Computed values

tetragonal V2CoNiSi2 in P-4m2
functional: RPBE
largest atomic spin magnetic moment: 0.335 μ_B